DFT results

The reaction Se-Se + HCl → Se-Cl + H-Se of one molecule with one Se-Se bond in amorphous GeSe2 (at one 2.34 Å bond picked for a low transition state and for a low product, with the attacked Se bonded to 1 Se and 1 Ge, and the leaving Se to 1 Se and 1 Ge at an angle of 101° to the bond) was studied in r2SCAN+rVV10 (remark: a learned potential made the glass; other bonds change too; the highest of 2 saddles; the attacked bond doesn't fully break; counted from a lower form of the glass), where its zero-point vibrational energy (ZPVE) correction to the saddle-point energy relative to the free molecule and the gas-free glass equals -0.02 eV.

The reaction Si-H + H2 → Si-H + H2 of one molecule with one Si-H bond in silicon-rich a-SiN:H ([H] = 13 at.%, cell composition Si₅₂N₅₆H₁₆) (at one 1.49 Å bond picked as typical, with the attacked Si bonded to 1 H, 1 N and 2 Si, and the leaving H to 1 Si) was studied in r2SCAN+rVV10 (remark: the glass is a bond-switching model; other bonds change too), where its zero-point vibrational energy (ZPVE) correction to the saddle-point energy relative to the free molecule and the gas-free glass equals 0.10 eV.

Within r2SCAN+rVV10, the reaction Si-O + CH3OH → Si-OCH3 + H-O of one molecule with one Si-O bond in non-crystalline SiOCN with 11 atom % H (represented by Si₄₀O₄₀N₁₈C₁₀H₁₄) (at one 1.64 Å bond picked as typical, with the attacked Si bonded to 2 O and 2 C, and the leaving O to 2 Si at an angle of 120° to the bond) (remark: the glass is a bond-switching model; other bonds change too; the attacked bond doesn't fully break) is found to have a zero-point vibrational energy (ZPVE) correction to the saddle-point energy relative to the free molecule and the gas-free glass of 0.06 eV and a change in zero-point energy on reaction (from the free molecule and the empty glass) of 0.12 eV.

Within r2SCAN+rVV10, the reaction Si-C + CH3OH → Si-OCH3 + H-C of one molecule with one Si-C bond in a-SiC:H with 42 at.% H (modeled as Si₄₀C₄₄H₆₀) (at one 1.89 Å bond picked as typical, with the attacked Si bonded to 4 C, and the leaving C to 2 H and 2 Si at angles of 105°, 107° and 115° to the bond) (remark: the glass is a bond-switching model; the highest of 2 saddles; rough, as the saddle's unstable mode wasn't resolved; a higher saddle may lie on the way) is found to have a zero-point vibrational energy (ZPVE) correction to the saddle-point energy relative to the free molecule and the gas-free glass of 0.05 eV.